Computed values

| compound | system | theory | remark | segregation energy relative to a substitutional site in bulk NiAl (negative = favorable segregation) [eV] |
|---|---|---|---|---|
| substitutional Mn at the Ni site of the Σ5 (310)[001] symmetric tilt grain boundary in CsCl-type NiAl | solute at the Ni site with the most free volume, 1 atom per 0.78 nm² | r²SCAN | not checked against measurements | -0.69 |